First-principles data

1. Sr2CuF6 (Cmce, no. 64), (100)-oriented surface, terminated by half a layer of Cu over 2 F: DFT-r2SCAN position of filled surface states above the valence band edge 0.49 eV, isotropic surface stress f (tensile positive) -1.5 N/m
2. GeSi15 (P-1), (21-1) surface, ending in GeSi15 over GeSi15: DFT-r2SCAN surface relaxation Δz of the outer Ge atoms (relative to the slab center, outward positive) 0.49 Å
3. ordered In0.5Al0.5N (Pmc2_1, no. 26), Pr dopant on an In site: r2SCAN with HSE06 band edges (remark: 4f levels left out) E(1+/0) - E_VBM 0.16 eV, E_CBM - E(1+/0) 2.34 eV
4. Ga2SiS (I-42d, no. 122), N dopant on a Si site, optimal growth conditions for forming the defect: r2SCAN with HSE06 band edges energy of formation for net charge +1 with the electron chemical potential at the VBM 1.50 eV, energy of formation for net charge -1 with the electron chemical potential at the VBM 4.29 eV
5. Al8O5(BO4)(BO3)3 (C2/m, no. 12), (101)-oriented surface, terminated by 2 O over O, half a layer of Al2O2B4, Al and 2 O: DFT-r2SCAN surface relaxation Δz of the outer O atoms (relative to the slab center, outward positive) -0.03 Å
6. TiBr2 (P-3m1), (01-12) surface, ending in Br over Ti, from the bulk band edges: r2SCAN+U+rVV10 CBM depth below vacuum 2.87 eV
7. BaAs2 (Pc, no. 7), (001)-oriented surface, terminated by BaAs over As, from the bulk band edges: DFT-HSE06 CBM depth below vacuum 3.37 eV
8. Y8SiTe4Se3 (R-3m), (0001) surface, ending in half a plane of Te over 4 Y: r2SCAN+rVV10 vacuum work function 4.55 eV
9. MgAl2TeSe3 (P1, no. 1), (001)-oriented surface, terminated by half a layer of Al over 2 Se, from the bulk band edges: r2SCAN+rVV10 E_vac − E_VBM 6.20 eV
10. ordered InSb0.25As0.75 (P-43m, no. 215), dilute Pd impurity: r2SCAN+rVV10 (remark: it replaces As; with a chemical potential of -0.72 eV for the replaced atom) dissolution energy from the elemental solute 1.00 eV
11. zinc-blende SiGe (F-43m), Ge vacancy, an ordered alloy: DFT-HSE06 (remark: v_Ge(-3) can rearrange into a lower defect) M_tot (q = -3) 1 Bohr magnetons
12. Al4C2SeS (I-4), Mg on Al's site: r2SCAN with HSE06 band edges E(0/1-) - E_VBM 0.98 eV, E_CBM - E(0/1-) 1.31 eV
13. corundum (Al2O3), complex formed by a Zn dopant on an Al site and the Cu interstitial: DFT-HSE06 (remark: Zn_Al–Cu_i can rearrange into a lower defect) E(1+/0) - E_VBM 3.16 eV, E_CBM - E(1+/0) 4.95 eV
14. Y3CuAl3 (C2/m, no. 12), (010)-oriented surface, terminated by Y3CuAl3 over Y3CuAl3: DFT-r2SCAN surface relaxation Δz of the outer Y atoms (relative to the slab center, outward positive) -0.05 Å, surface relaxation Δz of the outer Cu atoms (relative to the slab center, outward positive) -0.25 Å
15. HfZrO4 (Pc), Al on Zr's site next to a vacancy of O, an ordered alloy: DFT-HSE06 (remark: the host may rearrange around Al_Zr(+1)) complex binding energy (Fermi level at the host's own trapped hole's level, isolated defects minus complex) 0.64 eV
16. orthorhombic SnSe (Pnma, no. 62), Sn on the Se site: DFT-HSE06 (remark: further charges may be stable) E(4+/0) - E_VBM 0.33 eV, E_CBM - E(4+/0) 0.71 eV, E(0/1-) - E_VBM 0.73 eV, E_CBM - E(0/1-) 0.31 eV, E(1-/2-) - E_VBM 0.84 eV, E_CBM - E(1-/2-) 0.20 eV